Calculations on triclinic Mo₃WSb₄O₄F₃₆ in P1 with r2SCAN+rVV10 yield a density of 4.17 g/cc, an E_compound − E_competing phases of 4 meV per atom and a cohesive energy per atom of 4.25 eV per atom. In the lab, KB6 (Pm-3m) shows a density of 2.29 g/cm³ (CaB6 type, cubic, liquid displacement). With DFT (r2SCAN), we obtain for cubic KB₆ in Pm3̄m a density of 2.31 g/cc, an E_compound − E_competing phases of -8 meV per atom, a cohesive energy per atom of 5.51 eV per atom and a density of states at the Fermi energy of 0.17 per eV per atom.